Simulation summary

Calculations on monoclinic bismuth disulfide (BiS<sub>2</sub>) in C2/c with HSE06 yield a calculated lowest direct bandgap of 1.167 eV.